Computed values

Within PET-OMat-S (machine-learned potential), tetragonal AuNb in P4/mmm is found to have a mean atomic volume of 17.7 A^3/atom.
tetragonal Br2HTl in I4/mcm was studied in DFT-PBEsol, where its c33 equals 18.57 GPa, its c44 equals 6.76 GPa, its polycrystalline Poisson's ratio ν (Hill average) equals 0.326, its longitudinal sound velocity vl (polycrystalline) equals 2.214 km s⁻¹, its polycrystalline transverse sound velocity equals 1.125 km s⁻¹ and its θD from elastic constants equals 125.6 K.
rhombohedral Ge2N8SiSn3 in R3m was studied in BEEF-vdW, where its hole conductivity effective mass (directional harmonic mean) equals 0.689 m0.
monoclinic AgAl2CuS3Te in Cm was studied in DFT-HSE06, where its length of lattice vector a equals 7.584 Å, its length of lattice vector b equals 7.895 Å, its unit-cell parameter c equals 6.912 Å, its volumetric mass density equals 4.267 g cm⁻³, its average nearest-neighbor distance equals 2.360 Å and its lattice angle β of the conventional cell equals 122.4 °.
rhombohedral AlBi2O6Ru in R-3 (+1.5% biaxial strain parallel to (0001), zero out-of-plane strain) was studied in revTPSS, where its density of states within about 0.2 eV of the Fermi energy equals 0.434 states/eV per atom, its spin polarization near the Fermi level equals -96.99 % and its maximum local spin moment equals 0.731 Bohr magnetons.
hexagonal americium triiodide (AmI3) in P63/m was studied in DFT-PBEsol, where its mean atomic volume equals 36.1 A^3/atom.
trigonal Li9Mg2O3Zn in P-3m1 was studied in MACE-MPA-0 (machine-learned potential) (remark: without LO-TO splitting), where its ω_max(Γ) equals 487 cm⁻¹.
Within DFT-r2SCAN, tetragonal Be4HgS5 in I-4 is found to have a mean atomic volume of 16.3 A^3/atom.
Within SOGGA, rhombohedral ordered HgS0.5Se0.5 in R3m (R3m ordered phase, 25% dissimilar pairs) is found to have a calculated Eg of 0.00 eV.
Al4GaN4As in I-4m2 (+3% uniaxial strain along [001]) was studied in DFT-r2SCAN, where its average lateral strain equals -1.028 %.
Within DFT-PBEsol, chalcopyrite CuGaTe2 in I-42d is found to have a mean atomic volume of 26.8 A^3/atom.
tetragonal CGeLaMo2Si in P4mm was studied in DFT-r2SCAN, where its density of states within about 0.2 eV of the Fermi energy equals 0.429 states/eV per atom, its Hill-averaged shear modulus GH equals 105.9 GPa, its Hill-averaged Young's modulus equals 262.5 GPa, its c11 equals 374.4 GPa, its c12 equals 86.17 GPa and its c13 equals 82.84 GPa.
orthorhombic strontium zirconate (SrZrO3) in Cmcm (+3.6% shear deformation between [100] and [001]) was studied in DFT-PBEsol, where its E(ε) − E(0) equals 4.623 meV/atom and its shear stress τ equals 2.985 GPa.
triclinic BrCl3O4Pb4Sr2 in P1 (biaxial ε∥ = -3%, (001) plane) was studied in rev-vdW-DF2, where its hole conductivity effective mass (directional harmonic mean) equals 2.339 m0, its E(ε) − E(0) equals 7.902 meV/atom and its half-trace of the in-plane stress tensor (compression negative) equals -1.669 GPa.
K7Au5Sb4O16 in P2 (on the lattice of K7Ag5Sb4O16) was studied in DFT-PBEsol, where its average nearest-neighbor distance equals 2.144 Å and its average distance from the Au site to its 2 nearest neighbors equals 2.074 Å.
cubic AlFe4Hf in F-43m (up-up-down-down antiferromagnetic order) was studied in DFT (LDA), where its magnetic moment per atom equals 0.00 μB/atom.
Within DFT-HSE06, tetragonal BaCu2GeSn in I4mm (biaxial ε∥ = +1.2%, (001) plane) is found to have a mean atomic volume of 22.5 A^3/atom.
Within r2SCAN+rVV10, trigonal HfPtSe2Te2 in P-3m1 is found to have a mean atomic volume of 25.5 A^3/atom.
monoclinic O8Sr2W3 in C2/m (biaxial ε∥ = -1.2%, (010) plane) was studied in DFT-r2SCAN, where its mean atomic volume equals 13.2 A^3/atom.
tetragonal Au9NiTa2 in P4/mmm was studied in SevenNet-0 (machine-learned potential), where its E_f equals 0.03 eV/atom.
Within DFT-PBEsol, GaAl2As3 in P3m1 (+3.6% biaxial strain in the (0001) plane, other dimensions held) is found to have a calculated Eg of 0.50 eV.
BaCaBiBr in R-3m (on the lattice of BaCaSbBr) was studied in DFT-r2SCAN, where its bulk elastic modulus equals 32 GPa.
orthorhombic IrV5 in Cmmm (under an applied pressure of 2 GPa) was studied in DFT-r2SCAN, where its density of states within about 0.2 eV of the Fermi energy equals 0.728 states/eV per atom.
monoclinic C2H9N4O4P in Cc (under an applied pressure of 2 GPa) was studied in r2SCAN+D3(BJ) (remark: doubtful), where its hole conductivity effective mass (directional harmonic mean) equals 4.298 m0.